uranium nitride [R-3m, rhombohedral] by DFT-r2SCAN → formation energy -1.5 eV per atom; vs measured: UN (Fm-3m): formation enthalpy = -296.49 kJ/mol (298.15 K)